r2SCAN predicts that the 11 O atoms (those within 4 Å of the defect) at interstitial H (charge -1; as H on metal; nearest metals Ga at 1.8 Å, In at 2.1 Å, In at 2.4 Å, In at 3.3 Å and Ga at 3.5 Å) in amorphous In-Ga-O with In:Ga = 1:2 (remark: not checked against measurements; a learned potential made the glass; usually not the lowest form at this charge; includes a lasting rearrangement of the glass; without the cell's charged background, about 0.2 eV higher per unit of positive charge) has an average initial-state O 1s BE shift vs. the same atoms in the defect-free cell of -0.16 eV. r2SCAN predicts that the 10 O atoms (those within 4 Å of the defect) at interstitial H (charge -1; as H on metal; nearest metals Ga at 1.6 Å, Ga at 2.7 Å, Ga at 2.9 Å, Zn at 3.2 Å and Zn at 3.4 Å) in amorphous InGaZnO_x (In/Ga/Zn molar ratio 1/2/1) (remark: not checked against measurements; a learned potential made the glass; usually not the lowest form at this charge; without the cell's charged background, about 0.2 eV higher per unit of positive charge) has an average initial-state O 1s BE shift vs. the same atoms in the defect-free cell of -0.14 eV. r2SCAN predicts that the 12 O atoms (those within 4 Å of the defect) at an O vacancy holding one H (charge +1; as H on metal; the missing O was bonded to 4 Zn; nearest metals Zn at 1.8 Å, Zn at 2.1 Å, Zn at 2.7 Å, Zn at 2.8 Å and Ga at 3.5 Å) in amorphous InGaZnO_x (In/Ga/Zn molar ratio 1/3/6) (remark: not checked against measurements; a learned potential made the glass; without the cell's charged background, about 0.2 eV higher per unit of positive charge) has an average initial-state O 1s BE shift vs. the same atoms in the defect-free cell of 0.15 eV. r2SCAN predicts that the 14 O atoms (those within 4 Å of the defect) at an O vacancy holding one H (charge +1; as H on metal; the missing O was bonded to 1 In, 1 Ga and 1 Zn; nearest metals Ga at 1.8 Å, In at 2.1 Å, Zn at 2.3 Å, Ga at 3.1 Å and In at 3.7 Å) in amorphous In-Ga-Zn oxide (In:Ga:Zn = 3:2:1) (remark: not checked against measurements; a learned potential made the glass; without the cell's charged background, about 0.2 eV higher per unit of positive charge) has an average initial-state O 1s BE shift vs. the same atoms in the defect-free cell of 0.17 eV. r2SCAN predicts that the 12 non-hydroxyl O atoms (those within 4 Å of the defect) at interstitial H (charge +1; as a hydroxyl; nearest metals In at 2.6 Å, In at 2.6 Å, In at 2.6 Å, In at 2.7 Å and In at 2.8 Å) in amorphous In2O3 (remark: not checked against measurements; a learned potential made the glass; without the cell's charged background, about 0.2 eV higher per unit of positive charge) has an average initial-state O 1s BE shift vs. the same atoms in the defect-free cell of 0.12 eV. r2SCAN predicts that the 11 non-hydroxyl O atoms (those within 4 Å of the defect) at interstitial H (charge +1; as a hydroxyl; nearest metals Zn at 2.4 Å, In at 2.6 Å, In at 2.7 Å, In at 2.8 Å and Zn at 2.8 Å) in amorphous In-Zn-O with In:Zn = 5:1 (remark: not checked against measurements; a learned potential made the glass; without the cell's charged background, about 0.2 eV higher per unit of positive charge) has an average initial-state O 1s BE shift vs. the same atoms in the defect-free cell of 0.04 eV. r2SCAN gives the 11 O atoms (those within 4 Å of the defect) at an O vacancy (charge +2; the missing O was bonded to 2 In and 2 Zn; nearest metals Zn at 1.9 Å, In at 1.9 Å, Zn at 2.0 Å, In at 2.5 Å and Zn at 3.0 Å) in amorphous In-Zn-O with In:Zn = 1:2 (remark: not checked against measurements; a learned potential made the glass; without the cell's charged background, about 0.2 eV higher per unit of positive charge) an average initial-state O 1s BE shift vs. the same atoms in the defect-free cell of 0.21 eV. r2SCAN gives the 10 non-hydroxyl O atoms (those within 4 Å of the defect) at interstitial H (charge +1; as a hydroxyl; nearest metals In at 2.7 Å, In at 2.7 Å, In at 2.7 Å, In at 3.2 Å and In at 3.2 Å) in amorphous InGaZnO_x (In/Ga/Zn molar ratio 10/1/1) (remark: not checked against measurements; a learned potential made the glass; the structure isn't a minimum in HSE06; without the cell's charged background, about 0.2 eV higher per unit of positive charge) an average initial-state O 1s BE shift vs. the same atoms in the defect-free cell of 0.14 eV.